Compound	Symmetry	Case	Method	Remark	Result
monoclinic HfO$_2$	No. 14	pair made of H in an interstitial position and H in an interstitial position ($\mathrm{H_{i}}$–$\mathrm{H_{i}}$), net spin 1 μB at charge +1 and 0 μB at charge 0, in a metastable form at charge 0	HSE	one charge is never the lowest (negative U)	mass-weighted structural difference ΔQ = (Σ m$_i$ ΔR_i²)^½ between charge states +1 and 0 2.14 amu^½ Å; largest single-atom relaxation between charge states +1 and 0 0.12 Å
α-quartz SiO$_2$	No. 154	Ga atom occupying a Si lattice site ($\mathrm{Ga_{Si}}$), net spin 1 μB at charge 0 and 0 μB at charge -1	DD-r2SCAN	-	mass-weighted structural difference ΔQ = (Σ m$_i$ ΔR_i²)^½ between charge states 0 and -1 2.77 amu^½ Å; largest single-atom relaxation between charge states 0 and -1 0.23 Å
4H-SiC	-	Nb atom occupying a Si lattice site ($\mathrm{Nb_{Si}}$), on the quasi-cubic site of Si, net spin 0 μB at charge +1 and 1 μB at charge 0	r²SCAN	-	mass-weighted structural difference ΔQ = (Σ m$_i$ ΔR_i²)^½ between charge states +1 and 0 1.09 amu^½ Å; largest single-atom relaxation between charge states +1 and 0 0.09 Å
Si	-	Mn at a substitutional site ($\mathrm{Mn_{Si}}$), net spin 2 μB at charge +1 and 3 μB at charge 0	HISS	may be a broken-symmetry spin state	mass-weighted structural difference ΔQ = (Σ m$_i$ ΔR_i²)^½ between charge states +1 and 0 1.39 amu^½ Å; largest single-atom relaxation between charge states +1 and 0 0.09 Å
beta-Si$_3$N$_4$	No. 176	Ir in an interstitial position ($\mathrm{Ir_{i}}$), net spin 0 μB at charge +3 and 1 μB at charge +2	HISS	-	mass-weighted structural difference ΔQ = (Σ m$_i$ ΔR_i²)^½ between charge states +3 and +2 1.86 amu^½ Å; largest single-atom relaxation between charge states +3 and +2 0.29 Å
wurtzite GaN	P63mc	Sc on Ga's site next to a vacancy of Ga, net spin 1 μB at charge -2 and 0 μB at charge -3	r²SCAN	-	mass-weighted structural difference ΔQ = (Σ m$_i$ ΔR_i²)^½ between charge states -2 and -3 1.45 amu^½ Å; largest single-atom relaxation between charge states -2 and -3 0.09 Å